Crystal	Space group	Case	experimental value	Method	Remark	Result
BiPaO4 (bismuth protactinium oxide)	R-3m	(01-12) face	-	DFT-r2SCAN	-	ionization energy 6.36 eV
C5N	R-3c	-	-	r²SCAN+rVV10	-	volume 9.5 Å³ per atom
Ta2OsC (tantalum osmium carbide)	P6_3/mmc	-	-	DFT-r2SCAN	-	volume 13.8 Å³ per atom
NaGaSn	F-43m	-	-	r²SCAN+rVV10	-	shear modulus 22 GPa; Young's modulus 54 GPa
NbO2F	P4mm	-	-	DFT-r2SCAN	-	formation energy -3.03 eV per atom
CdGe2MgP4	Pc	-	-	DFT-HSE06	-	computed band gap 2.03 eV
rock-salt InTe	-	without spin polarization	InTe (tetragonal, I4/mcm): density = 6.29 g/cm³	r²SCAN+rVV10	-	density 6.79 g/cm³; cohesive energy 2.97 eV/atom; states at Fermi level 0.445 per eV per atom
C10F6N2Se	P2_1	-	-	G0W0 with the Bethe-Salpeter equation (from r²SCAN)	estimated for the indirect exciton, with the direct one at 2.99 eV	computed optical gap by G0W0 and the Bethe-Salpeter equation 2.71 eV
Ti-Be compound TiBe	Pm-3m	-	-	DFT-r2SCAN	-	magnetic moment 0.00 μB per atom
FeInIrS5 (iron indium iridium sulfide)	P-1	-	-	r²SCAN+rVV10	-	density 5.83 g/cm³; energy above competing phases 78 meV/atom; cohesive energy 4.36 eV/atom
Sc-Ti-Pt compound ScTiPt2	Cmcm	-	-	DFT-r2SCAN	-	formation energy -1.15 eV per atom
Mn2GeTe4	P-4m2	-	-	r²SCAN+rVV10	-	magnetic moment 0.00 μB per atom
Mn2NbSi (manganese niobium silicide)	Fm-3m	double counting: fixed, bands: r2scan, kelvin: 600	-	r²SCAN+DMFT at 600 K with a fixed double counting, paramagnetic	-	paramagnet's gap by DMFT 0.0 eV; mass enhancement by DMFT 1.46; electronic heat capacity coefficient γ by DMFT, per formula unit 16.8 mJ/(mol K²); paramagnet's largest lasting local moment along one axis by DMFT 0.41 μB; largest instantaneous local moment along one axis by DMFT 1.82 μB
HfSnMoTe6 (hafnium tin molybdenum telluride)	P-1	-	-	r²SCAN+rVV10	-	volume 29.7 Å³ per atom
InBi	Pnnm	-	-	DFT-PBEsol	-	magnetic moment 0.00 μB per atom
W3OsC2 (tungsten osmium carbide)	P-6m2	-	-	DFT-r2SCAN	-	magnetic moment 0.00 μB per atom
Ba4Sc3O10 (barium scandium oxide)	I4/mmm	-	-	DFT-r2SCAN	the magnetic order is undecided	magnetic moment 0.18 μB per atom
La2ScN3	C2/m	-	-	DFT-r2SCAN	-	computed band gap 0.84 eV
RbLi(NO3)2	P-4m2	(110) surface	-	DFT-r2SCAN	perhaps lowered by a distortion	surface energy 0.06 J/m²
CaI2 (calcium iodide)	P4_2/mnm	-	CaI2 (P-3m1): formation enthalpy = -536.8 kJ/mol (298.15 K)	DFT-r2SCAN	-	formation energy -1.83 eV per atom
S3SbSc	Pnma	-	-	r²SCAN+rVV10	-	density 3.80 g/cm³; energy above competing phases 1 meV/atom; cohesive energy 4.51 eV/atom
Ag2Zn2SiO5	P21/c	-	-	DFT-r2SCAN	-	computed least direct gap 1.19 eV
CoGaTaS5 (cobalt gallium tantalum sulfide)	P6_3mc	-	-	r²SCAN+rVV10	-	magnetic moment 0.00 μB per atom
Cr2Sn2S5 (chromium tin sulfide)	Pc	-	-	r²SCAN+rVV10	-	density 4.58 g/cm³; energy above competing phases 40 meV/atom; cohesive energy 4.09 eV/atom